- Si (space group Fd-3m), interstitial Zn at the Lomer edge dislocation, Burgers vector 1/2⟨110⟩, line along ⟨110⟩, glide plane (001), core structure: 5/7 ring, one defect per 15.4 Å of line: r²SCAN (remark: not checked against measurements; the crystal between the cell's cores is strongly sheared) bulk defect level (+2/+1) above E_v 0.03 eV, bulk defect level (+1/0) above E_v 0.40 eV
- GaAs (space group F-43m), Ga vacancy at the Ga core of the 30° Shockley partial, Burgers vector 1/6⟨112⟩, line along ⟨110⟩, glide plane (111), core structure: glide set, with its core atoms paired along the line, one defect per 16.0 Å of line: r²SCAN (remark: not checked against measurements) bulk defect level (+1/-1) above E_v 0.19 eV, bulk defect level (-1/-2) above E_v 0.30 eV, bulk defect level (-2/-3) above E_v 0.53 eV
- SiC (silicon carbide) (space group P63mc, no. 186), Si-site vacancy at the core of the C-core basal 90° partial (Shockley type), 4H polytype, Burgers vector 1/3⟨1-100⟩, line along ⟨11-20⟩, glide plane (0001), core structure: glide set, with the single-period reconstruction, one defect per 12.3 Å of line: HSE06 on r2SCAN geometries (remark: not checked against measurements; a neighbour fills the vacancy at the core or in the bulk) bulk defect level (-2/-3) above E_v 2.68 eV